Calculated properties

## Ti2Si3C5 (space group No. 44), N_C (next to 4 Si), 1 in 25
HSE06 results
calculated widest gap near the Fermi level: 1.647 eV
calculated gap between filled and empty levels: 0.000 eV

## silica (SiO2) (space group No. 58), N_O (site 1 of 3), 3.12% N
DD-RSH-CAM results
calculated gap between filled and empty levels: 7.301 eV
net spin moment of the cell: 1 μB
largest spin moment on one atom: 0.641 μB

## Ti2NbCo4Ge4 (space group No. 71)
MACE-MPA-0 (machine-learned potential) results
transverse speed of sound in a polycrystal: 3.225 km/s
elastic Debye temperature: 446.9 K

## Hf2NbCN2 (space group No. 107)
PBEsol results
remark: without LO-TO splitting
highest zone-center phonon frequency: 606 cm-1

## ScSeS (space group No. 2)
r2SCAN+D3(BJ) results
calculated widest gap near the Fermi level: 1.341 eV
calculated gap between filled and empty levels: 1.341 eV

## PdAuCuSn4 (space group No. 10)
r2SCAN+D3(BJ)-ATM results
calculated band gap: 0.00 eV

## Ba3LaS4 (1 1 0) (space group No. 13), 11.1 Å film
HSE06 results
density of states within about 0.2 eV of the Fermi level: 0.278 states/eV per atom

## MoRh2Co (space group No. 139)
r²SCAN results
density of states within about 0.2 eV of the Fermi level: 0.565 states/eV per atom
mean Fermi velocity: 4.701 10⁵ m/s
spin polarisation near the Fermi level: -10.55 %
largest spin moment on one atom: 1.863 μB

## Sc2Ti2Sn2O (space group No. 139), neutral N_i, 35-atom cell
r2SCAN+D3(BJ)-ATM results
density of states within about 0.4 eV of the Fermi level: 0.731 states/eV per atom

## LaPtAlO6 (space group P312)
PBEsol results
density of states within about 0.4 eV of the Fermi level: 0.652 states/eV per atom

## Sc6Au5Ag (space group Cmmm), (010) surface, 21.5 Å film
SevenNet-0 (machine-learned potential) results
surface energy: 0.78 J/m2

## Li2PbGeCl6 (space group No. 146)
DD-r2SCANH results
calculated widest gap near the Fermi level: 5.962 eV
calculated gap between filled and empty levels: 5.962 eV